Simulation summary

## tetragonal titanium(II) hydride
rev-vdW-DF2 results
ΔE(Fm-3m − this structure): 0.002 eV atom⁻¹